First-principles data

With r²SCAN, we obtain for AlCa6N5 (space group No. 193) an electron mass (in the ab plane) of 0.45 m_e and an electron mass (along c) of 0.33 m_e.
With r2SCAN+U+rVV10, we obtain for Mn2GeCl6 (space group No. 12) an electrons per atom (filled shells, Mn 3d) of 5.2, a band centre from the valence band top (filled shells, Mn 3d) of -3.02 eV, an electrons per atom (filled shells, Ge 4s) of 2.0, a band centre from the valence band top (filled shells, Ge 4s) of -5.76 eV, an electrons per atom (filled shells, Ge 4p) of 1.5 and an electrons per atom (filled shells, Cl 3p) of 5.5.
With r2SCAN shifted to the HSE06 gap, we obtain for GaCsHP3O10 (space group No. 29) an onset of direct absorption at 1 per μm of 7.77 eV, a computed onset above band gap of 0.76 eV, an onset of direct absorption at 10 per μm of 8.66 eV, a direct absorption at 589 nm of 0.00 per μm and an efficiency of an ideal solar cell 0.5 μm thick by direct absorption of 0.0 %.
With r²SCAN, we obtain for Zr3Ni (space group P4/mmm) an electrons outside the atoms per formula unit of 0.12.
With r²SCAN, we obtain for Ni2NbSi2 (space group No. 139) (remark: metallic, and in good metals electrons carry most of the heat) an electronic thermal conductivity by Wiedemann Franz at 300 K of 27 W/(m K), a bulk over shear modulus of 2.27, a longitudinal sound speed of 6.91 km/s, a transverse sound speed of 3.64 km/s, a mean sound speed of 4.07 km/s, a Debye temperature of 518 K and a minimum lattice thermal conductivity of 1.4 W/(m K).
Calculations on AuYSi (space group No. 194) with HSE yield a computed band gap of 0.00 eV.
With r2SCAN+U shifted to the HSE06 gap, we obtain for MnTeO3 (space group No. 62) a refractive index at 589 nm (along a) of 2.13, a refractive index at 589 nm (along b) of 2.26 and a refractive index at 589 nm (along c) of 2.24.
Calculations on GaPt5P (space group No. 123) with r²SCAN yield an energy of formation of -0.50 eV per atom.
With r2SCAN+rVV10, we obtain for BiLaSr (space group No. 139) a mean interband ε2 from 800 to 2500 nm of 9.6.
Calculations on CsAgPb2Br6 (space group R3) with r2SCAN+rVV10 yield a mean Bader charge (Cs) of 0.86 e, a mean Bader charge (Ag) of 0.55 e, a mean Bader charge (Pb) of 1.20 e and a mean Bader charge (Br) of -0.63 e.
With r²SCAN, we obtain for AgRb6F12 (space group No. 148) a nearest neighbours (F–F) of 1.97 Å, a nearest neighbours (Ag–F) of 2.09 Å and a nearest neighbours (Rb–F) of 2.76 Å.
Calculations on ZrScLa2P4 (space group No. 10) with r²SCAN yield an elastic constant (C44) of 77.7 GPa, an elastic constant (C55) of 77.1 GPa, an elastic constant (C66) of 58.2 GPa, an elastic constant (C15) of -22.3 GPa, an elastic constant (C25) of 22.2 GPa and an elastic constant (C35) of -0.5 GPa.
Calculations on Sb2Se3 (space group No. 12) with r2SCAN+rVV10 yield a mean electron mass of 0.20 electron masses. When Sb2Se3 (Pnma) is measured, the electron mass is 2.2 m_e.
With r2SCAN+U+rVV10, we obtain for NiMgBr4 (space group No. 166) a nearest neighbours (Ni–Br) of 2.57 Å and a nearest neighbours (Mg–Br) of 2.65 Å.
Calculations on CuBiF5 (space group No. 15) with HSE yield a computed least direct gap of 4.54 eV and a computed band gap with spin-orbit coupling of 4.45 eV.
Calculations on NaAtBr2 (space group R-3m) with r2SCAN+rVV10 yield an energy above hull of 48 meV/atom, a density of 4.49 g/cm³ and a formation energy with spin-orbit coupling of -0.958 eV/atom.
Calculations on YNaB12 (space group No. 225) with r²SCAN yield an interband ε2 (0.5 eV) of 0.00, an interband ε2 (0.75 eV) of 0.01, an interband ε2 (1 eV) of 0.02, an interband ε2 (1.25 eV) of 0.03, an interband ε2 (1.5 eV) of 0.06 and an interband ε2 (2 eV) of 0.42.
Calculations on AuCuF4 (space group No. 2) with r²SCAN yield an elastic constant (C11) of 47.0 GPa, an elastic constant (C12) of 15.2 GPa, an elastic constant (C13) of 35.8 GPa, an elastic constant (C22) of 51.5 GPa, an elastic constant (C23) of 41.0 GPa and an elastic constant (C33) of 150 GPa.
With HSE, we obtain for La2RhCu3Sb4 (space group P-4m2) a computed band gap with spin-orbit coupling of 0.00 eV.
With r²SCAN, we obtain for Al4MnZnSe8 (space group No. 5) a net moment of 0.00 μB per atom.
Calculations on Pt3Fe5 (space group No. 65) with r²SCAN yield a states at Fermi level with spin-orbit coupling of 0.59 per eV per atom and a cohesive energy with spin-orbit coupling of 5.04 eV/atom.
With r²SCAN, we obtain for SnPd2La2 (space group No. 71) a plasma frequency of 2.37 eV, a rms Fermi velocity of 4.25 ×10⁵ m/s, a resistivity times mean free path of 39.7 ×10⁻¹⁶ Ω m², a lowest plasma frequency of 2.15 eV, a highest plasma frequency of 2.62 eV and a resistivity times mean free path along best axis of 35.7 ×10⁻¹⁶ Ω m².
Calculations on PaLaN2Se (space group No. 107) with r²SCAN yield an electron mass (in the ab plane) of 2.7 m_e and an electron mass (along c) of 0.92 m_e.
Calculations on SnVNb6 (space group No. 200) with r²SCAN yield a mean Bader charge (Nb) of 0.15 e, a mean Bader charge (V) of 0.20 e and a mean Bader charge (Sn) of -1.09 e.
Calculations on Ca2TeO5 (space group No. 14) with r²SCAN yield a distance to the next valence band of 0.00 eV.
Calculations on AlBiO3 (space group No. 26) with r²SCAN yield an energy above hull of 59 meV/atom, a cohesive energy of 5.14 eV/atom, a density of 8.06 g/cm³ and a formation energy with spin-orbit coupling of -2.164 eV/atom. When AlBiO3 (perovskite, R3c) is measured, the density is 8.201 g/cm³ (from unit-cell volume).
With r²SCAN, we obtain for Ag2PdF8 (space group C2/m) a mean electron mass of 4.30 electron masses.
With r²SCAN, we obtain for AgLuSi (space group No. 189) an interband ε2 (3 eV) of 19 and an interband ε2 (5 eV) of 7.6.
Calculations on K2PdAs2Se6 (space group P-3) with r2SCAN+rVV10 yield an electron density of states mass of 2.9 m_e, an effective density of conduction states at 300 K of 1.2e+20 per cm³, a distance to the next conduction band of 0.52 eV, a hole mass of 1.5 m_e, a hole density of states mass of 3.9 m_e and an effective density of valence states at 300 K of 1.9e+20 per cm³.
With r²SCAN, we obtain for SnPd9Mn2 (space group No. 123) a computed band gap of 0.00 eV.
Calculations on Mn2InO5 (space group Pbam) with r2SCAN+U yield a net moment of 0.00 μB per atom.
Calculations on Pu2ThCa3N6 (space group No. 12) with r²SCAN yield a hole mass (at 19° from [101]) of 0.37 m_e, a hole mass (along b) of 1.2 m_e and a hole mass (at 22° from [10−1]) of 4.8 m_e.